Computed values

gaseous SiCl2(OH2), name: aquadichlorosilicon by G0W0@ωB97X-D3(BJ)//ωB97X-D3(BJ) (remark: not checked against measurements) → BE of occupied level 10 (levels counted from the highest, degeneracies grouped) 20.9 eV, BE of occupied level 11 (levels counted from the highest, degeneracies grouped) 24.6 eV, BE of occupied level 12 (levels counted from the highest, degeneracies grouped) 25.2 eV, BE of occupied level 13 (levels counted from the highest, degeneracies grouped) 34.6 eV
gaseous SiF(OSiH3), name: fluoro(siloxo)silicon by G0W0@ωB97X-D3(BJ)//ωB97X-D3(BJ) (remark: not checked against measurements) → BE of occupied level 10 (levels counted from the highest, degeneracies grouped) 31.3 eV, BE of occupied level 11 (levels counted from the highest, degeneracies grouped) 36.9 eV